Computed values

Crystal & Symmetry & Theory & Remark & Result \\
\hline
CuAlO$_{2}$ co-doped with 10^15.7 cm⁻³ Mg and 10^16 cm⁻³ Ag and grown at 688 °C with an anion share of 0.2 and a Cu share of 0.9 & - & VASP (PBEsol with hybrid band edges) & - & dopant supersaturation -0.636 eV \\
KLiSO$_{4}$ & P6$_{3}$, hexagonal & PET-MAD corrected by r2SCAN, by classical dynamics & an upper limit & log10 Li self-diffusivity (or upper limit) in MD simulations with a DFT-corrected force field at T = 600 K and 2% Li-site vacancy concentration -7.62 cm²/s; base-10 logarithm of the partial ionic conductivity of lithium at 600 K with 2% of Li sites unoccupied (value or upper bound) -3.15 log₁₀ of S/cm \\
ThFeC$_{2}$ & Amm2, orthorhombic & DFT (r2SCAN) & - & cell volume per atom 13 A^3/atom \\
OsGa$_{2}$ & Fddd, orthorhombic & r2SCAN+rVV10 & - & computed energy gap 0.9 eV \\
K$_{13}$Mg(PO$_{4}$)Te$_{6}$ & R-3m, rhombohedral & DFT (r2SCAN) & - & cell volume per atom 37 A^3/atom \\
Ba$_{2}$HfSiO$_{6}$ & Fm-3m, cubic & DFT (r2SCAN) & - & computed energy gap 4.7 eV \\
Ruddlesden–Popper Cs$_{2}$PbI$_{2}$Cl$_{2}$ & - & r2SCAN+rVV10 & - & ΔH$_{f}$ -1.7 eV/atom \\
+1% strained Ge(111) with a mixed 2:1 H/SH termination & - & DFT-PBEsol & - & reaction energy for surface grafting -0.118 eV per site \\